Calculated properties

When calcium- and germanium-codoped wurtzite AlN, with 25% and 25% of cation sites occupied, respectively (stress-free, one quasi-random Al24Ca12Ge12N48 cell, uniform polarization reversal through the layered hexagonal structure) is calculated with GGA-PBEsol (remark: the same calculation in r2SCAN+rVV10 missed its lab check; real films switch at far lower fields), the forward-switching intrinsic Ec, from the steepest gradient of the energy–polarization path is 30.6 MV/cm and the backward intrinsic coercive field (maximum-slope estimate from the switching path) is 28.1 MV/cm.